Simulation summary

compound, symmetry, system, functional, static k value, experiment
BiTlF6, R-3, +1.2% biaxial strain in the (10-10) plane, PBEsol, 9, -
orthorhombic yttrium orthoaluminate (YAlO₃), "Imma, #74", [100] axis strained uniaxially by -3%, PBEsol, 19, "unstrained YAlO3 (orthorhombic, Pnma): static permittivity = 16 (at 1 MHz)"